Computed values

Compound & Case & Functional & Nb–S distance (center to ligand) [Å] & Bond angle ∠(S–Nb–S) [°] \\
\hline
gaseous NbS2⁻ & triplet, anion of: niobium disulfide & ωB97X-D3(BJ) & 2.194 & 124 \\